DFT results

At the HSE06 level, Ga3Ni4Ge (P4/mmm) shows a density of states within about 0.2 eV of the Fermi level of 0.297 states/eV per atom.
At the LDA level, RbRhF6 (R-3m) shows a density of states within about 0.2 eV of the Fermi level of 0.814 states/eV per atom, a spin polarisation near the Fermi level of -99.79 % and a largest spin moment on one atom of 1.173 μB.
According to r²SCAN+SOC, NiAs-type SnIr (under 1.5 GPa) has a density of states within about 0.2 eV of the Fermi level of 0.429 states/eV per atom and a mean Fermi velocity of 6.954 10⁵ m/s.
At the rMS-RPBEl level, YSr2Ba (P4/mmm) shows a density of states within about 0.2 eV of the Fermi level of 1.315 states/eV per atom and a mean Fermi velocity of 1.809 10⁵ m/s.